formula & symmetry & case & functional & result \\
\hline
H$_{7}$KV$_{2}$ & Amm2 & - & DFT (r2SCAN) & density 2.32 g/cm³; energy above competing phases 2 meV/atom; cohesive energy 2.91 eV/atom \\
half-Heusler CaLiP & - & - & r²SCANh & net moment 0.00 μB per atom \\
CCa$_{2}$Co$_{2}$Ge & Immm & - & DFT (r2SCAN) & theoretical band gap 0.00 eV \\
CdO$_{3}$Te & Pnma & - & DFT (PBE) & net moment 0.00 μB per atom \\
N$_{3}$Zr$_{4}$ & I4/mmm & - & DFT (r2SCAN) & energy of formation -1.68 eV per atom \\
BrO$_{3}$Re & Cm & compare: mixture & RPBE against the same mixture & energy in RPBE above the mixture of its competing phases -105 meV per atom \\
Rh4Pt4In2P & P4/mmm & - & DFT (r2SCAN) & bulk modulus 221 GPa \\
Cr$_{5}$GaGe$_{2}$ & I4/mcm & - & DFT (r2SCAN) & largest atomic moment 3.11 μB; magnetisation 0.00 T; size of the spin polarisation at Fermi level 0.0 %; lead of parallel spins over the best other order -363 meV per magnetic atom \\
BeGa$_{2}$S$_{4}$ & I$\bar{4}$2m & - & DFT (r2SCAN) & volume 19.3 Å³ per atom \\
B$_{4}$O$_{12}$Si$_{3}$ & P$\bar{4}$3m & - & DFT (PBE) & energy of formation -2.50 eV per atom \\
In$_{2}$NiS$_{4}$ & P$\bar{3}$m1 & - & hybrid DFT (HSE06) & theoretical band gap 1.64 eV \\
CoGaMgNi & P4/nmm & - & DFT (r2SCAN) & volume 12.3 Å³ per atom \\